Calculated properties

At the rVV10 level, HfSi3C2Ge2 in No. 156 shows an atomic volume of 15.6 Å³ per atom.
At the PET-OMat-S (machine-learned potential) level, PbSi2 (lead silicide) in No. 156 shows an atomic volume of 26.2 Å³ per atom.
At the r²SCAN level, HfTaNbZrO8 in Cmm2 shows an atomic volume of 12.3 Å³ per atom.
According to GW (G0W0@LDA), Cd3S2Se in No. 156 has a calculated lowest direct bandgap of 1.183 eV.
According to GGA-PBEsol, MgGeN2 in P21/c has a lattice constant a of 5.538 Å, a b-axis length of 6.521 Å, a unit cell dimension c of 5.541 Å, a ρ_calc of 4.150 g/cm^3, an average distance from each atom to its closest neighbor of 1.915 Å and a cell angle beta (conventional cell) of 92.02 degrees. As measured, MgGeN2 (Pna21) has a density of 4.41 g/cm³ (X-ray density, X-ray powder diffraction).
At the HSE06@PBE level, yttrium(III) oxide in No. 167 (+1.5% biaxial strain in the (0001) plane) shows a calculated lowest direct bandgap of 5.886 eV. Measurements on unstrained Y2O3 (cubic, Ia-3) find a band gap of 5.6 eV.
According to r²SCAN, Ti4Ta3VC8 (titanium tantalum vanadium carbide) in No. 12 has an atomic volume of 10.4 Å³ per atom.
At the GGA-PBE level, the Fe-Co-Ni compound Fe14CoNi in No. 221 shows a largest atomic spin magnetic moment of 2.510 μB.
At the GGA-PBEsol level, Ga4InN5 (gallium indium nitride) in No. 166 (remark: doubtful) shows an ε∞ (isotropic average) of 8.804 and a long-wavelength refractive index n∞ averaged over polarisation directions of 2.967.
At the GGA-PBEsol level, MgCd2ZnS4 in P3m1 shows a static εr of 8.8.
At the PET-OMAD-S (machine-learned potential) level, TaVS5 (tantalum vanadium sulfide) in No. 107 (at 1 GPa) shows an atomic volume of 30.2 Å³ per atom.
According to r²SCAN, SnBi2Te4 in I-4m2 has an atomic volume of 35.4 Å³ per atom.
At the GGA-PBE level, anatase (titania) (-3% biaxial strain in the (100) plane) shows a lowest zone-center optical phonon frequency (negative if imaginary) of 43.14 1/cm.
According to LDA, TaW2Mo in C2/m (C2/m order with 44% unlike pairs) has a N(E) within ~0.4 eV of EF of 0.452 states/eV per atom.
According to r²SCAN, HfV2H4 (hafnium vanadium hydride) in No. 88 (-1% biaxial strain in the (001) plane) has a N(E) within ~0.4 eV of EF of 0.429 states/eV per atom, an energy relative to the unstrained structure of 1.350 meV per atom and an average in-plane normal stress (+ tensile, − compressive) of -2.479 GPa.
At the rSCAN level, Zr2CuZnSi4 (zirconium copper zinc silicide) in No. 115 shows a N(E) within ~0.2 eV of EF of 0.140 states/eV per atom.
At the GGA-PBE level, TaWC2 (tantalum tungsten carbide) in No. 25 (+2% biaxial strain in the (001) plane, other dimensions held) shows a N(E) within ~0.2 eV of EF of 0.655 states/eV per atom, an average Fermi velocity of 3.517 10⁵ m/s, an energy relative to the unstrained structure of 22.05 meV per atom and an average in-plane normal stress (+ tensile, − compressive) of 15.36 GPa.
According to GGA-PBE, the Co-Cu-Al compound CoCuAl2 in No. 123 (+0.75% uniaxial strain along [100]) has a unit cell dimension c of 5.946 Å, a ρ_calc of 5.848 g/cm^3, an average distance from each atom to its closest neighbor of 2.507 Å, a minimum first-shell coordination distance d_min of Al of 2.479 Å, a longest Al bond length in the first coordination shell of 3.165 Å and an average transverse strain of -0.275 %.
According to PW91, TlInSSe in No. 123 (+3.6% biaxial strain in the (100) plane) has an atomic volume of 27.1 Å³ per atom.
At the GGA-PBE level, the Ni-Cu-Zn compound NiCu4Zn5 in No. 123 (+1.6% biaxial strain in the (001) plane) shows an atomic volume of 12.9 Å³ per atom.
At the rev-vdW-DF2 level, FeNbSe4 (iron niobium selenide) in No. 10 (at 1 GPa) shows a N(E) within ~0.2 eV of EF of 0.555 states/eV per atom, a spin polarization near the Fermi level of -42.12 % and a largest atomic spin magnetic moment of 0.795 μB.
According to GGA-PBE, Cs2TiWI6 (cesium titanium tungsten iodide) in No. 164 has an atomic volume of 39.4 Å³ per atom.
At the r²SCAN level, InGaN2 (indium gallium nitride) in No. 156 shows an atomic volume of 13.5 Å³ per atom.
According to GGA-PBEsol, the Pd-Cu-Sn compound PdCu5Sn2 in No. 6 has an atomic volume of 14.2 Å³ per atom.